First-principles data

| Compound | Functional | Remark | Electronic dielectric constant | Static dielectric constant |
|---|---|---|---|---|
| amorphous Zr63Hf32La5 oxide | r2SCAN+rVV10 | a learned potential made the glass | 4.55 | 23.0 |
| Ti₀.₈₈Bi₀.₁₂O₁.₉₄ glass | r2SCAN+rVV10 | a learned potential made the glass | 5.65 | 35.2 |
| Al₀.₄₁Mg₀.₂₇Hf₀.₁₈Si₀.₁₄O₁.₅₂₅ glass | r2SCAN+rVV10 | a learned potential made the glass | 3.03 | 10.1 |
| B–N glass (60 at.% B and 40 at.% N, density 2.518 g/cm³) | r2SCAN+rVV10 | a learned potential made the glass | 6.29 | 9.84 |
| amorphous Si37Sr37Al26 oxide | r2SCAN+rVV10 | a learned potential made the glass | 2.66 | 8.67 |
| SiBOxNy glass (Si:B = 79:21, O:N = 82:18) | r2SCAN+rVV10 | a learned potential made the glass | 2.40 | 4.30 |
| amorphous Al48Si24B19Zr9 oxide | r2SCAN+rVV10 | a learned potential made the glass | 2.62 | 6.71 |
| Ge₀.₂₈Te₀.₁₇Se₀.₅₅ glass | r2SCAN+rVV10 | a learned potential made the glass | 7.63 | 12.0 |
| Ta₀.₆₄Al₀.₁₉Hf₀.₁₇O₂.₂₂₅ glass | r2SCAN+rVV10 | a learned potential made the glass | 4.01 | 17.0 |
| amorphous Zn49Mg26Al18Ga7 oxide | r2SCAN+rVV10 | a learned potential made the glass | 3.45 | 13.3 |
| Ge₀.₁Sb₀.₂₅Se₀.₅₅S₀.₁ glass | r2SCAN+rVV10 | a learned potential made the glass | 8.62 | 19.1 |
| Ta₀.₄₄Si₀.₃₇Hf₀.₁₉O₂.₂₂ glass | r2SCAN+rVV10 | a learned potential made the glass | 3.43 | 11.4 |
| Ga₀.₂₆Sb₀.₂Te₀.₅₄ glass | r2SCAN+rVV10 | a learned potential made the glass | 14.2 | 29.1 |
| Al₀.₅₃Ti₀.₄₇O₁.₇₃₅ glass | r2SCAN+rVV10 | a learned potential made the glass | 4.05 | 16.3 |
| In₀.₅₁Ge₀.₂₉W₀.₂O₁.₉₄₅ glass | r2SCAN+rVV10 | a learned potential made the glass | 3.93 | 14.5 |
| Hf₀.₅Ta₀.₅O₂.₂₅ glass | r2SCAN+rVV10 | a learned potential made the glass | 4.47 | 19.9 |